Task: estimate the r2SCAN+rVV10+SOC result for a P atom occupying a Te lattice site (next to 6 Te) in lead telluride PbTe<sub>3</sub> (P4/nmm, tetragonal) (on 1 of 24 sublattice sites) (remark: doubtful).
Answer: DOS near E<sub>F</sub> (about ±0.4 eV) 0.420 states/eV per atom

Task: estimate the vdW-DF3-opt2 result for the Co-Sn compound Co<sub>2</sub>Sn<sub>13</sub> (P-1, triclinic).
Answer: DOS near E<sub>F</sub> (about ±0.4 eV) 0.446 states/eV per atom

Q: What does OFR2 give for In<sub>5</sub>As<sub>2</sub>Sb<sub>3</sub> (C2/m, monoclinic)?
A: The DOS near E<sub>F</sub> (about ±0.4 eV) is 0.490 states/eV per atom.

Q: What does r2SCAN+SOC give for a neutral vacant C site (site 2 of 4) in hafnium titanium carbide HfTi<sub>5</sub>C<sub>3</sub> (C2/m, monoclinic) (36-site supercell)?
A: The DOS near E<sub>F</sub> (about ±0.4 eV) is 0.684 states/eV per atom.